We ran r²SCAN on CrMoNi8 intermetallic (P4/m) and found that its mean atomic volume is 10.9 Å3/atom.